Calculations on CsRbAg6Te4 in C2/m with HSE yield a formation energy per atom of -0.5 eV atom⁻¹.
Calculations on Be2Sn2PAs3 in C2 with GGA-PBEsol yield a formation energy per atom of -0.2 eV atom⁻¹.
With MS-B86bl, we obtain for ScLuO₂ in R3̄m, rhombohedral (remark: doubtful: it includes the strain energy of another functional's geometry) a formation energy per atom of -2.8 eV atom⁻¹.
Calculations on Cd₃Pd in P6₃/mmc, hexagonal with PET-OMat-S (machine-learned potential) yield a formation energy per atom of -0.2 eV atom⁻¹.
Calculations on CaPdBi in F-43m with GGA-PBEsol yield a formation energy per atom of -0.7 eV atom⁻¹.
With r²SCAN, we obtain for Os₄Sb₄Te₃S in P1, triclinic (remark: doubtful: two programs disagree under PBEsol) a formation energy per atom of -0.2 eV atom⁻¹.
Calculations on a sheet of InSbS in Cm (1 layer) with SevenNet-l3i5+D3(BJ) (machine-learned potential) yield a formation energy per atom of -0.2 eV atom⁻¹.
Calculations on ScY₅N₆ in C2/m, monoclinic with r²SCAN+rVV10 yield a formation energy per atom of -2.1 eV atom⁻¹.
In experiments on SnBr2 (Pnma), the formation enthalpy is -266.1 kJ/mol (298 K). With PET-OMAD-S (machine-learned potential), we obtain for SnBr₂ in P6₃/m, hexagonal a formation energy per atom of -0.9 eV atom⁻¹.
With r²SCAN, we obtain for Mg₂GeSiO₆ in Cc, monoclinic a formation energy per atom of -2.7 eV atom⁻¹.
Calculations on GaAlIn₈P₆Sb₄ in C2, monoclinic with HSE yield a formation energy per atom of -0.3 eV atom⁻¹.
With rVV10, we obtain for a sheet of Hf2TaSe3Te3 in Cm (1 layer) a formation energy per atom of -0.7 eV atom⁻¹.
Calculations on Pb₄Ca₂Te₂Se₃S in Pmmm, orthorhombic with r²SCAN-L (remark: doubtful: it includes the strain energy of another functional's geometry) yield a formation energy per atom of -1.1 eV atom⁻¹.
With r²SCAN, we obtain for Ga₃PtFe₂U₃ in P6̄, hexagonal (remark: doubtful: the cell isn't fully relaxed) a formation energy per atom of -0.4 eV atom⁻¹.
With SOGGA, we obtain for RuIr2NiAl4 in P4mm (remark: doubtful: it includes the strain energy of another functional's geometry) a formation energy per atom of -0.8 eV atom⁻¹.
Calculations on Zn₄NiPtScLa in Amm2, orthorhombic with r²SCAN+rVV10 yield a formation energy per atom of -0.5 eV atom⁻¹.
Calculations on V2Se3SH2 in Pm with vdW-DF2 yield a formation energy per atom of -0.4 eV atom⁻¹.
Calculations on Ga₄Ti₃Hf₉N₂ in I4mm, tetragonal with r²SCAN yield a formation energy per atom of -0.6 eV atom⁻¹.
Calculations on Cu₃Co₃W₂ in R32, rhombohedral with LDA (remark: doubtful: it includes the strain energy of another functional's geometry) yield a formation energy per atom of 0.1 eV atom⁻¹.
Calculations on Mg₂Ge₂Sb₃As in C2, monoclinic with mBEEF (remark: doubtful: it includes the strain energy of another functional's geometry) yield a formation energy per atom of -0.2 eV atom⁻¹.
With SCAN+rVV10, we obtain for Sn3SiSeO7 in C2 (remark: doubtful: it includes the strain energy of another functional's geometry) a formation energy per atom of -1.6 eV atom⁻¹.
With mBEEF, we obtain for η-Cu₃Ti₃O (remark: doubtful: it includes the strain energy of another functional's geometry) a formation energy per atom of -0.9 eV atom⁻¹.
Calculations on Co₅Rh₂Ir in C222₁, orthorhombic with GGA-PBEsol yield a formation energy per atom of 0.1 eV atom⁻¹.
With r²SCAN+D4, we obtain for Al₃In₂P₂As₃ in Imm2, orthorhombic (remark: doubtful: it includes the strain energy of another functional's geometry) a formation energy per atom of -0.5 eV atom⁻¹.